HSE06 run on orthorhombic Hg₄SSe₃ [Pmn2₁, No. 31], As dopant on a Se site (site 1 of 2), 1-in-12 replacement (remark: doubtful) finished: total magnetic moment per cell = 0.499 μB, max. atomic spin moment m_s = 0.090 μB
r2SCAN+rVV10 run on orthorhombic Ga₃AgBa₂ [Fmmm, No. 69], Rb dopant on a Ba site (next to 2 Ag and 10 Ga), 1-in-8 replacement finished: density of states within about 0.4 eV of the Fermi energy = 0.646 states/eV per atom
HSE06 run on tetragonal AlZn₅Ag₂ [I4/mmm, No. 139], neutral Ag-on-Al antisite, cell size N_atoms = 32 finished: density of states within about 0.4 eV of the Fermi energy = 0.227 states/eV per atom
PBEsol+DMFT run on monoclinic Bi₂MnMgS₄Cl₂ [C2/m, No. 12], neutral H interstitial, cell size N_atoms = 30 (remark: not the ground state) finished: largest paramagnetic-state d-shell local moment at long times = 4.799 μB, highest instantaneous on-site magnetic moment of the d electrons = 4.820 μB
LDA run on Pt₅Cr, (010) surface slab, around 12 angstroms thick, outermost platinum swapped out for gold finished: vacuum work function = 5.30 eV
HSE06 run on orthorhombic HfSc₂BaO₆ [Pmc2₁, No. 26], neutral Sc vacancy defect, 40-atom supercell, elemental reference states (remark: doubtful: it includes the strain energy of another functional's geometry) finished: E_f = 13.02 eV
LDA run on orthorhombic InSc₃N₄ [Pmmn, No. 59] (remark: doubtful: it includes the strain energy of another functional's geometry) finished: formation enthalpy = -1.95 eV atom⁻¹
r²SCAN run on tetragonal Al₂CoTa(1 1 0) surface [P4/mmm, No. 123], 8.0 Å thick film finished: γ_surf = 2.16 J/m²
rev-vdW-DF2 run on cubic CuTeSe(1 1 0) surface [P2₁3, No. 198], 8.9 Å thick film finished: density of states within about 0.2 eV of the Fermi energy = 0.520 states/eV per atom
PBEsol run on L10 manganese aluminum, Ge dopant on a Mn site, 1-in-16 replacement finished: density of states within about 0.4 eV of the Fermi energy = 0.597 states/eV per atom, electron spin polarization in an energy window around E_F = -35.22 %, total magnetic moment per cell = 33.34 μB, max. atomic spin moment m_s = 2.334 μB
r2SCAN+D3(BJ) run on monoclinic Ga₂PtY₂(0 1 0) surface [C2/m, No. 12], 4.3 Å thick film finished: vacuum work function = 3.50 eV
rMS-RPBEl run on tetragonal Mo₅VGe₂ [P4̄m2, No. 115] finished: density of states within about 0.4 eV of the Fermi energy = 0.505 states/eV per atom